PBE predicts that ScVW [Imma] has an electron spin polarization in an energy window around EF of -12.44 % and a largest atomic spin magnetic moment of 0.512 Bohr magnetons.
r²SCAN gives Al2In2N3P [Pmm2] (biaxially strained by +0.75% in the (001) plane) a maximum first-shell N–neighbour separation r_max of 2.195 angstrom and an εzz (z normal to the (001) plane) of -1.023 %.
PBE+D3(BJ) gives ordered P2Se0.5S2.5 [Cm] (at a pressure of 1 GPa) (remark: without LO-TO splitting) an ω_max(Γ) of 435 cm^-1.
PBE gives CaMg2Sb2 [P-3m1] (-1% strain applied along the [11-20] axis) a frequency of the lowest Γ-point optical mode (negative values denote imaginary frequencies) of 75.18 cm^-1, a mean electronic dielectric constant ε∞ of 10.66 and a directionally averaged long-wavelength refractive index of 3.265.
r²SCAN predicts that LaNi2Ge2 [I4/mmm] (remark: without LO-TO splitting) has an ω_max(Γ) of 235 cm^-1.
PBEsol gives wurtzite ZnO [P63mc] (+1% uniaxial strain along [11-20]) an avg. transverse strain εT of -0.371 %.
GFN1-xTB (tight binding) gives AlGa4InN6 [Cm] (+2% strain along [100], no Poisson relaxation) an energy relative to the unstrained structure of 2.681 meV/atom and a σ_uniaxial (tensile > 0) of 3.142 GPa.
HSE06 predicts that LaYSc2O6 [Cm] (+2.25% uniaxial strain along [100]) has a computed lowest direct band-gap energy E_dir of 5.013 eV.
GW (G0W0 from PBE) predicts that GeO4Ti [F-43m] has a computed electronic band gap of 6.91 eV.
PBE+D3(BJ) gives BiSb3Se2Te4 [Cm] (remark: doubtful: it includes the strain energy of another functional's geometry) a formation energy per atom of -0.19 eV atom⁻¹.
LDA gives AsB3Sb2 [Imm2] (biaxially strained by +0.75% in the (001) plane) a hole effective mass mh* harmonically averaged over directions of 0.229 m_0, an energy relative to the unstrained structure of 1.399 meV/atom and a mean in-plane stress σ∥ (positive = tensile) of 1.850 GPa.
PBEsol predicts that ClLi4P [R-3m] (remark: doubtful) has a hole effective mass mh* harmonically averaged over directions of 0.472 m_0.